DFT results

compound  symmetry  case  functional  E_form [eV]
triclinic W3SeF16  P-1  neutral tungsten vacancy (V_W), W-rich limit  r2SCAN+rVV10  4.68
KPb2BiSe4  C2/m  neutral Pb vacancy, Pb-rich  r2SCAN+rVV10  2.83
orthorhombic Ca9As2S6  Pnma  neutral sulfur vacancy (V_S), S-rich limit  DFT (r2SCAN)  5.25
rhombohedral LiZnAsO4  R3  neutral oxygen vacancy (V_O), O-rich limit  DFT (r2SCAN)  2.96
tetragonal VBO4  I-4  neutral oxygen vacancy (Vac_O), O-rich limit  DFT (r2SCAN)  4.13
Hg2Ru2O7 pyrochlore  -  neutral oxygen vacancy (V_O), O-rich limit  DFT (r2SCAN)  1.21
tetragonal Li2CuVS4  I-42m  neutral copper vacancy (Vac_Cu), Cu-rich limit  DFT (r2SCAN)  1.40
BaWS4  I41/acd  neutral W vacancy, W-rich  DFT (r2SCAN)  3.56
monoclinic MgBAsO5  P21/c  neutral oxygen vacancy (V_O), O-rich limit  DFT (r2SCAN)  3.60
tetragonal MgZrN2  I41/amd  neutral nitrogen vacancy (V_N), N-rich limit  DFT (r2SCAN)  3.27
tetragonal Al2SnTe  I-42d  neutral aluminum vacancy (V_Al), Al-rich limit  r2SCAN+rVV10  1.36
hexagonal MnTa3O6  P6322  neutral oxygen vacancy (V_O), O-rich limit  DFT (r2SCAN)  5.48